First-principles data

HSE gives a nearest-neighbor F_i–Ti_Hf pair in monoclinic HfO2 (charge -2, spin 1/2, about C1 symmetry, nucleus: Hf with 7 O at 2.04 to 2.25 Å, 3.47 Å from the atom with the most spin) an atomic spin population (Voronoi partitioning) of 0.001 electrons and an integrated d spin density inside the atomic PAW sphere of 0.001 electrons.